Computed values

## Ir2SbAsS2 (space group P21)
r2SCAN+rVV10 results
formation energy: -0.6 eV per atom

## Mg6PdTe35O78 (space group P1)
r2SCAN results
formation energy: -1.3 eV per atom

## CdGaPS (space group R3m)
HSE06+D3 results
formation energy: -0.6 eV per atom

## Cs3Rh2Se4 (space group C2/c)
r2SCAN results
formation energy: -0.9 eV per atom

## Li2BaSi (space group Pmmn)
r2SCAN+rVV10 results
formation energy: -0.3 eV per atom

## FeAl3Sb4 (space group P-4m2)
r2SCAN results
formation energy: -0.1 eV per atom

## Sc2Zr2GeS8 (space group C2/m)
r2SCAN results
formation energy: -1.7 eV per atom

## Cd5H2F12 (space group C2/m)
HSE06+D3 results
formation energy: -2.1 eV per atom

## Ba4O(O2)3 (space group P4mm)
PBE0 results
formation energy: -2.1 eV per atom

## FeHf(BO3)2 (space group P-1)
r2SCAN+U results
formation energy: -2.8 eV per atom

## Ag4MgCd8In3Se15I (space group Pm)
HSEsol results
formation energy: -0.7 eV per atom

## Cd3(SH)S2Cl (space group C2/c)
r2SCAN results
formation energy: -0.8 eV per atom

## NbCuSi (space group Cmcm)
r2SCAN results
formation energy: -0.1 eV per atom

## Ir2CuGa3 (space group C2)
r2SCAN results
formation energy: -0.3 eV per atom

## Sm3NiAl3Si2 (space group P-62m)
r2SCAN results
formation energy: -0.7 eV per atom

## SrCa(O2)2 (space group C2)
r2SCAN results
formation energy: -2.1 eV per atom